First-principles data

crystal	system	theory	remark	result
bare Cu(111)	dicarbonyl(cyclopentadienyl)(ethyl)ruthenium adsorbed on a full inhibitor layer of aniline (bound by aniline → C6H6N* + ½ H2; 5.4 per nm²), less one molecule per cell,, 1.48 nm² cell	transition-state theory on r2SCAN+rVV10	not checked against measurements; with estimated vibrations	log10(k_des/s⁻¹) for molecular desorption at 150 °C 12.5
(-111) facet of monoclinic HfO2 bearing 2.3 terminal and 2.3 bridging hydroxyl (OH) groups per square nanometer	reaction BuSH → SBu* + H* (by S-H scission; BuSH = butanethiol), cell footprint 1.31 nm², gas pressure set to 10 Pa	transition-state theory on r2SCAN+rVV10	this method missed its lab check on sticking probabilities; with estimated vibrations	log10 A (s⁻¹), reaction from the adsorbed state, 250 °C 12.7; log k (base 10, k in s⁻¹) for the surface reaction from the adsorbed state at 250 °C 12.3
methylated amorphous SiO2 (a model of SiOCH), with 2.8 Si-CH3 and 1.4 OH per nm², carrying the product of O-H* + MoCp2H2 → O-MoH2(C5H5)* + CpH	reaction MoH2(C5H5)* + H2 → MoH3* + CpH, 1.45 nm² cell	optB88-vdW//r2SCAN+rVV10	not checked against measurements; a higher saddle may lie on the way; an unconfirmed saddle; one patch of a glass that a learned potential made; the slab may have a lower form	reaction barrier from the adsorbed state 0.84 eV; ETS − E(separated reactants) 0.60 eV
bare TiN(100) slab	reaction C4H12NSi* → CH3* + C3H9NSi* at a full inhibitor layer of bis(dimethylamino)dimethylsilane (bound by SiMe2(NMe2)2 → SiC4H12N* + C2H6N*; 1.1 per nm²), cell footprint 1.78 nm²	rev-vdW-DF2//r2SCAN+rVV10	r2SCAN+rVV10 missed its lab check on layers' densities and losses	activation energy 1.73 eV
bare tungsten(110)	tetrakis(dimethylamido)hafnium adsorbed on a full inhibitor layer of butyltrihydroxysilane (bound by Si(nBu)(OH)3 → SiC4H11O3* + ½ H2; 5.4 per nm²), less one molecule per cell,, cell footprint 1.48 nm², gas pressure set to 10 Pa	transition-state theory on rev-vdW-DF2//r2SCAN+rVV10	not checked against measurements; the reference layer relaxed to a lower form; with estimated vibrations	common logarithm of the fraction of sites occupied by the intact molecule at equilibrium at 250 °C, disregarding reactions -10.9
OH-terminated wurtzite ZnO(0001) with a bridging hydroxyl density of 5.6 nm⁻²	reaction O-H* + HfCl4 → O-HfCl3* + HCl at a full inhibitor layer of butanethiol (bound by BuSH + OH* → C4H9S* + H2O; 5.5 per nm²), less one molecule per cell,, cell footprint 1.44 nm², gas pressure set to 10 Pa	transition-state theory on HSE06-D3(BJ)//r2SCAN+rVV10	not checked against measurements; from a constrained structure, not a true saddle; other bonds change too; the polar slab has an unscreened field; the top may be a constrained point on the way into the layer; with estimated vibrations	common logarithm of the net per-site reaction rate in s⁻¹ at 150 °C, competition from other reactions ignored 2.1; common logarithm of the net per-site reaction rate in s⁻¹ at 250 °C, competition from other reactions ignored 1.5; common logarithm of the net per-site reaction rate in s⁻¹ at 350 °C, competition from other reactions ignored 1.2
amorphous TiO2 with 4.1 OH per nm², carrying the product of O-H* + Ru(EtCp)(NC4H4) → O-Ru(EtCp)* + pyrrole	reaction Ru(EtCp)* + H2 → RuH(EtCp)* + H* (with that H on an atom that held the fragment), 1.46 nm² cell, gas at 10 Pa	transition-state theory on HSE06-D3(BJ)//r2SCAN+rVV10	not checked against measurements; one patch of a glass that a learned potential made; the path runs on past a lower product; the product can fall back, so it assumes a further step that takes 1 s; with estimated vibrations	common logarithm of the net per-site reaction rate in s⁻¹ at 150 °C, competition from other reactions ignored -20.6; common logarithm of the net per-site reaction rate in s⁻¹ at 250 °C, competition from other reactions ignored -18.6; common logarithm of the net per-site reaction rate in s⁻¹ at 350 °C, competition from other reactions ignored -17.3; common logarithm of the net per-site reaction rate in s⁻¹ at 450 °C, competition from other reactions ignored -16.3
Si(110) surface with each topmost Si atom capped by one hydrogen atom	reaction Si-H* + HfCl4 → Si-Cl* + HfHCl3, cell footprint 1.25 nm², gas pressure set to 10 Pa	transition-state theory on r2SCAN+rVV10	this method missed its lab check on sticking probabilities	activation energy for reaction out of the adsorbed state from the Arrhenius equation at 250 °C 1.37 eV; log10 A (s⁻¹), reaction from the adsorbed state, 250 °C 11.9; log k (base 10, k in s⁻¹) for the surface reaction from the adsorbed state at 250 °C -1.3; log10 kr (reverse reaction, kr in s⁻¹) at 250 °C 9.4; log10 of the reactive sticking coefficient at 250 °C -14.9